When O2 on S's site in free-standing monolayer 1T-ZrS2 is calculated with HSE06 (remark: the defect holds the carrier little better than the perfect sheet does; the same atoms are lower as another defect; one charge is never the lowest in HSE06 (negative U); such values missed their lab check), the transition level ε(+1/0) measured from the VBM is -0.17 eV, the transition level ε(+1/0) measured down from the CBM is 2.23 eV and the (+1/0) transition level referenced to vacuum is -7.28 eV. When N occupying the oxygen site in amorphous 1:1:2 In-Ga-Zn oxide (original O-site coordination: 1 Ga + 3 Zn at 1.83, 1.95, 1.97 and 2.05 Å, respectively) is calculated with r²SCAN (remark: a learned potential made the glass; not checked against measurements, and a related check on crystals missed; one site in one model), the energy of the oxygen vacancy filling reaction with half a molecule of N2 (defect charge 0 unfilled and -1 filled, Fermi level at the conduction band minimum, negative if favoured) is 0.06 eV and the energy of the oxygen vacancy filling reaction with half a molecule of N2 (defect charge +2 unfilled and -1 filled, Fermi level at the conduction band minimum, negative if favoured) is -0.36 eV. We ran rev-vdW-DF2 on the dissociation of adsorbed COH into adsorbed CO and adsorbed H on the Si-terminated (021) surface of C49-TiSi2 (indexed with a < c < b) (remark: not checked against measurements) and found that its reaction energy E_rxn, non-interacting separate adsorbates is -0.68 eV. When a T-phase (P4mm) PbTiO3 (001) layer between two grounded Pt (001) contacts (17 cation planes thick, ending in TiO2, fcc Pt strained to fit the film, abrupt single-domain model, with Zr in place of all the outermost cations at its top interface, polarized toward the top interface) is calculated with RPBE on r2SCAN+rVV10 geometries (remark: not checked against measurements; a band edge is near the Fermi level in r2SCAN+rVV10, so carriers may spill into the film), the Ez in the film (+z along the out-of-plane polarization) is 2.0 MV/cm. When Mg3Au (space group P-3c1) (r2SCAN structure) is calculated with PBEsol, the mean Fermi velocity vF is 9.28 ×10⁵ m/s. When an interstitial B atom (B_i) in rutile titanium dioxide is calculated with r²SCAN (remark: a lower state may be missing), the number of unpaired electrons (q = +3) is 0.0 and the number of unpaired electrons (q = +2) is 1. We ran ωB97M-V/SMD//B3LYP-D4 on the Si–O cleavage reaction Si(CH3)3–OSiH3 + HF2⁻ + NH4⁺ in water (cluster model of low-κ OSG) (adduct-free direct pathway, 1 M etchant as a preformed complex, 3 added explicit waters) (remark: this method missed its lab check; the change with temperature is unreliable) and found that its maximum Gibbs energy rise from the reactants or any minimum to a later transition state at 80 °C is 82.3 kJ/mol and its base-10 logarithm of the per-bond Eyring rate in s⁻¹ at 80 °C and a pre-associated etchant concentration of 1 mol L⁻¹ is 0.7. When the initial uptake of dicarbonyl(methylcyclopentadienyl)(nitrosyl)molybdenum with no inhibitor on bare Mo(110) vs. a-TiO2 (4.1 OH/nm²) (partial pressure of the precursor: 10 Pa) is calculated with transition-state theory on optB88-vdW//r2SCAN+rVV10 (no better than guessing on published processes) (remark: r2SCAN+rVV10 missed its lab check on sticking probabilities; first steps on ideal surfaces, not a film's selectivity; one patch of a glass that a learned potential made; this approach missed its lab check on selectivity; uptake on Mo(110) may be too high), the orders of magnitude by which uptake on Mo(110) is faster than on TiO2 at 150 °C is 6.3, the orders of magnitude by which uptake on Mo(110) is faster than on TiO2 at 250 °C is 5.3 and the orders of magnitude by which uptake on Mo(110) is faster than on TiO2 at 350 °C is 4.8. When the gas-phase electron-impact dissociative ionization Sb(NH2)3 + e⁻ → NH2⁺ + Sb(NH2)2 + 2e⁻ is calculated with ωB97M-V//ωB97X-D3(BJ) (remark: not checked against measurements), the 0 K thermochemical limit for the reaction is 14.02 eV. We ran DD-r2SCAN on Zn on Ga's site next to interstitial H in InGaZnO4 (space group P2/m) (with its cations ordered, net spin 1 μB at charge +1 and 0 μB at charge 0) and found that its transition level ε(+1/0) measured from the VBM is 0.76 eV and its transition level ε(+1/0) measured down from the CBM is 3.32 eV. We ran RPBE on rescaled r2SCAN geometries on a free-standing (10-10) slab, 0.51 nm thick, of tungsten carbide (space group P-6m2, #187) (C-terminated upper face, dissimilar lower face, 4 atomic layers) (remark: functionals differ widely on its moments) and found that its max. site magnetic moment is 0.09 μ_B, its minimum local magnetic moment (negative if antiparallel to the largest) is -0.01 μ_B and its net magnetic moment per 4-atom cell (sum of atomic moments) is 0.14 μ_B. When an added Mo atom in a-TiO2 (charge state +3, EF at midgap, averaged over the lowest-energy site of each cell) is calculated with DD-PBE0 on r2SCAN geometries (remark: not checked against measurements; a learned potential made the glass), the solution energy referenced to the isolated Mo atom is -8.44 eV. We ran RPBE//rev-vdW-DF2 on MoO2(acac)2 adsorbed on Mo(110) precovered with 3.4 C2H5 per nm² (1.75 nm² cell, acac: acetylacetonate) (remark: the same calculation in rev-vdW-DF2 missed its lab check on clean surfaces; an adsorbed state may be short-lived) and found that its ΔE_ads relative to the clean surface (positive = weaker adsorption) is 1.84 eV. We ran ωB97M-V/SMD//B3LYP-D4 with no outer waters on the aqueous conversion of [Zn(C4H4O6)(H2O)5] (octahedral, singlet, ligand bound by 1 carboxyl O, protonated at alcohol O ×2) to [Zn(C4H4O6)(H2O)3] (octahedral, singlet, ligand bound by 1 alcohol OH and 2 carboxyl O, protonated at alcohol O and coordinated alcohol O) (balanced by liquid water; ligand, in any protonation state: L-tartrate) (remark: not checked against measurements) and found that its standard Gibbs free energy change at 25 °C is -7.2 kJ/mol. We ran r²SCAN on an O atom (bonded to 3 Ga; 3.32 Å from the defect) at an O vacancy (charge +2; the missing O was bonded to 3 Ga; nearest metals Ga at 2.2 Å, Ga at 2.4 Å, Ga at 2.7 Å, Ga at 3.4 Å and Ga at 3.5 Å) in Ga2O3 with an amorphous structure (remark: not checked against measurements; a learned potential made the glass; without the cell's charged background, about 0.2 eV higher per unit of positive charge; with the core hole its sign may differ) and found that its initial-state O 1s core-level binding energy shift relative to the O average in the defect-free film is 0.07 eV and its initial-state ΔBE(O 1s) vs. the same atom without the defect is -0.02 eV. When a freestanding (112)-oriented tetragonal HfO2 (P42/nmc) thin film with a thickness of 8 cation layers (indexing cell: 3.6 × 3.6 × 5.2 Å, adsorbates: none) is calculated with r2SCAN+rVV10 (remark: not checked against measurements; it may have no barrier to the lower form; only metastable; the k-mesh can miss a band edge), the χ (from bulk CBM, face with higher E_vac) is 1.10 eV and the electron affinity from the bulk CBM at the surface with the lower vacuum level is 1.08 eV.